Simulation summary

At the DD-r²SCAN level, a substitutional In atom (In_C) in diamond (carbon) (net spin 2 μB at charge +1 and 1 μB at charge 0) (remark: such values missed their lab check) shows an emission width at 0 K (electron capture at charge +1) of 0.30 eV.

At the HISS level, substitutional Tc on the Al site (Tc_Al) in alpha-aluminum(III) oxide in R-3c (net spin 2 μB at charge +2 and 3 μB at charge +1) (remark: such values missed their lab check) shows an emission width at 0 K (electron capture at charge +2) of 0.81 eV.